A neutral La-site vacancy (V_La) (18-fold site) in intermetallic Mg₁₇La₂ (#194) (38-atom cell) was studied in DFT (PBE), where its near-Fermi-level density of states (DOS, window half-width ≈ 0.4 eV) equals 0.473 states/eV per atom.